Computed values

| crystal | system | functional | remark | Fermi-referenced W 4f7/2 XPS binding energy calibrated to a single measured peak [eV] | tungsten 4f7/2 core-electron binding energy shift (ΔCEBE) from the same level in the substrate [eV] |
|---|---|---|---|---|---|
| clean W(110) | surface W atom (bonded to 10 W, and to Cl and Hf of the adsorbate; level with the adsorbate-free surface's top heavy atom) beside reacted HfCp2Cl2 (split into C10H9ClHf (on W), H (on W) and Cl (on W)), coverage 0.88 per nm² | PBEsol ΔSCF on r2SCAN+rVV10 geometries | its lab check passed, but had no case like this; other products may be lower | 31.24 | -0.15 |